First-principles data

Calculations on WS2 in P63/mmc (-1.5% biaxial strain in the (0001) plane) with PET-MAD-S 1.6+D3(BJ) (machine-learned potential) yield an energy relative to the unstrained cell of 8.376 meV/atom and a mean in-plane stress, positive in tension of -5.042 GPa.
Calculations on gallium monophosphide in R-3m (+2% biaxial strain parallel to (11-20), zero out-of-plane strain) with r2SCAN+D4 yield an energy relative to the unstrained cell of 10.30 meV/atom and a mean in-plane stress, positive in tension of 3.927 GPa.
With PW91, we obtain for InGa3As2Sb2 in P3m1 (+0.8% biaxial strain in the (0001) plane) an energy relative to the unstrained cell of 1.183 meV/atom and a mean in-plane stress, positive in tension of 0.834 GPa.
With PET-OMAD-S (machine-learned potential), we obtain for delta-MoN in P63mc (+0.75% biaxial strain in the (0001) plane) an energy relative to the unstrained cell of 1.811 meV/atom and a mean in-plane stress, positive in tension of 3.853 GPa.
With GFN1-xTB (tight binding), we obtain for S1 Se1 W1 in P-6m2 (biaxial ε<sub>∥</sub> = -1.6%, (0001) plane) an energy relative to the unstrained cell of 6.540 meV/atom and a mean in-plane stress, positive in tension of -3.757 GPa.
Calculations on Cd3 S3 Se2 Zn2 in R3m (uniaxial [1-100] strain of -4.5%) with Stillinger-Weber (force field) yield an energy relative to the unstrained cell of 15.42 meV/atom and a uniaxial stress, positive in tension of -4.403 GPa.
Calculations on β-YDS (under +3.38% shear between [010] and [100]) with SevenNet-l3i5 (machine-learned potential) yield an energy relative to the unstrained cell of 2.343 meV/atom and a shear stress of 1.654 GPa.
With SevenNet-0 (machine-learned potential), we obtain for Co9 Nb1 Ta1 Ti1 in Amm2 (uniaxially strained by +2% along [100], zero transverse strain) an energy relative to the unstrained cell of 3.466 meV/atom and a uniaxial stress, positive in tension of 4.506 GPa.
With MACE-MPA-0 (machine-learned potential), we obtain for AlPO4 in I-4 (-2.25% biaxial strain in the (001) plane) an energy relative to the unstrained cell of 2.068 meV/atom and a mean in-plane stress, positive in tension of -0.893 GPa.
With GFN1-xTB (tight binding), we obtain for Ge3 Si2 Sn1 in C222 (biaxial ε<sub>∥</sub> = +1%, (001) plane) an energy relative to the unstrained cell of 1.479 meV/atom and a mean in-plane stress, positive in tension of 0.960 GPa.
With LDA, we obtain for disodium peroxide in P-62m (biaxial ε<sub>∥</sub> = -2.4%, (11-20) plane) an energy relative to the unstrained cell of 5.969 meV/atom and a mean in-plane stress, positive in tension of -3.629 GPa.
With SevenNet-l3i5+D3(BJ) (machine-learned potential), we obtain for Cd3 Hg1 S2 Se2 in P3m1 (biaxial ε<sub>∥</sub> = +2%, (0001) plane) an energy relative to the unstrained cell of 5.167 meV/atom and a mean in-plane stress, positive in tension of 1.509 GPa.
Calculations on TaW6 in I4/mmm (-1.5% biaxial strain in the (001) plane) with GFN1-xTB (tight binding) yield an energy relative to the unstrained cell of 11.24 meV/atom and a mean in-plane stress, positive in tension of -7.043 GPa.
Calculations on Cl1 Cu1 In1 P1 in I2<sub>1</sub>2<sub>1</sub>2<sub>1</sub> (biaxial ε<sub>∥</sub> = +2%, (001) plane) with GGA-PBEsol yield an energy relative to the unstrained cell of 3.601 meV/atom.
Calculations on B2 Rh6 Sn5 in P-62m (uniaxially strained by +1.6% along [11-20], zero transverse strain) with SevenNet-l3i5 (machine-learned potential) yield an energy relative to the unstrained cell of 2.411 meV/atom and a uniaxial stress, positive in tension of 2.807 GPa.
With r²SCAN, we obtain for B3 N2 P1 in Imm2 (uniaxial [100] strain of +1.6%) an energy relative to the unstrained cell of 3.164 meV/atom and a uniaxial stress, positive in tension of 8.518 GPa.
With GGA-PBE, we obtain for CuPt-ordered In<sub>0.5</sub>Ga<sub>0.5</sub>As in R3m (biaxial ε<sub>∥</sub> = -1.5%, (0001) plane) an energy relative to the unstrained cell of 4.653 meV/atom and a mean in-plane stress, positive in tension of -1.857 GPa.
With PET-OMat-S+D3(BJ) (machine-learned potential), we obtain for NaGaSi<sub>2</sub>O<sub>6</sub> clinopyroxene (uniaxial [010] strain of +0.75%) an energy relative to the unstrained cell of 0.301 meV/atom and a uniaxial stress, positive in tension of 1.183 GPa.
With Stillinger-Weber (force field), we obtain for Se1 Te2 Zn3 in I-4m2 (uniaxial [001] strain of +1.2%) an energy relative to the unstrained cell of 0.660 meV/atom and a uniaxial stress, positive in tension of 0.669 GPa.
With SevenNet-0 (machine-learned potential), we obtain for zinc metasilicate in Ibam (uniaxial [010] strain of -0.5%) (remark: doubtful) an energy relative to the unstrained cell of 0.044 meV/atom and a uniaxial stress, positive in tension of -0.177 GPa.
With r²SCAN, we obtain for ordered Ge<sub>0.25</sub>Si<sub>0.75</sub> in P-4m2 (biaxial ε<sub>∥</sub> = +2.4%, (100) plane) an energy relative to the unstrained cell of 15.28 meV/atom and a mean in-plane stress, positive in tension of 4.765 GPa.
With GGA-PBEsol, we obtain for Ge2 N4 Si1 in I-42d (biaxial ε<sub>∥</sub> = -3.6%, (001) plane) an energy relative to the unstrained cell of 23.42 meV/atom and a mean in-plane stress, positive in tension of -8.867 GPa.
With PET-MAD-S 1.6 (machine-learned potential), we obtain for a sheet of SnZnTe2 (+3% biaxial strain in its plane) an energy relative to the unstrained cell of 13.52 meV/atom and a mean in-plane stress, positive in tension of 1.713 N/m.
Calculations on Eu1 O6 Ta2 in P4/mmm (biaxial ε<sub>∥</sub> = -0.8%, (001) plane) with PET-OMat-S (machine-learned potential) yield an energy relative to the unstrained cell of 2.374 meV/atom and a mean in-plane stress, positive in tension of -3.423 GPa.
Calculations on K1 Nb1 Se2 in P6<sub>3</sub>/mmc (biaxial ε<sub>∥</sub> = -2%, (0001) plane) with GGA-PBE yield an energy relative to the unstrained cell of 8.248 meV/atom and a mean in-plane stress, positive in tension of -2.800 GPa.
With GGA-PBE, we obtain for a freestanding sheet of stannic selenide (uniaxially strained in-plane by +2.4%, normal to a shortest lattice vector, remaining dimensions unchanged) an energy relative to the unstrained cell of 4.324 meV/atom and a uniaxial stress, positive in tension of 1.310 N/m.
Calculations on Hf2 N4 Ti1 Zr1 in Cm (+3% biaxial strain parallel to (010), zero out-of-plane strain) with PET-OMAD-S (machine-learned potential) yield an energy relative to the unstrained cell of 33.51 meV/atom and a mean in-plane stress, positive in tension of 15.41 GPa.
With r²SCAN, we obtain for Mo1 Nb3 Se8 in Pmm2 (biaxial ε<sub>∥</sub> = -1.5%, (010) plane) (remark: doubtful: it includes the strain energy of another functional's geometry) an energy relative to the unstrained cell of 13.84 meV/atom.
Calculations on hP12-tungsten diboride in P6<sub>3</sub>/mmc (-2.4% biaxial strain parallel to (10-10), zero out-of-plane strain) with PET-OMat-S (machine-learned potential) yield an energy relative to the unstrained cell of 30.20 meV/atom and a mean in-plane stress, positive in tension of -23.06 GPa.
Calculations on a freestanding sheet of nickel monoxide (uniaxial strain of +1.2% in the sheet plane, transverse to the shortest primitive vector) with PET-OMat-S (machine-learned potential) yield an energy relative to the unstrained cell of 1.024 meV/atom and a uniaxial stress, positive in tension of 0.612 N/m.
With MACE-MPA-0 (machine-learned potential), we obtain for Ge2 Se1 Sn1 Te2 in Imm2 (biaxial ε<sub>∥</sub> = +3.6%, (001) plane) an energy relative to the unstrained cell of 16.48 meV/atom and a mean in-plane stress, positive in tension of 2.514 GPa.
With PET-MAD-S 1.6 (machine-learned potential), we obtain for wurtzite Si<sub>0.5</sub>Ge<sub>0.5</sub> (uniaxial [1-100] strain of +2%) an energy relative to the unstrained cell of 3.282 meV/atom and a uniaxial stress, positive in tension of 2.504 GPa.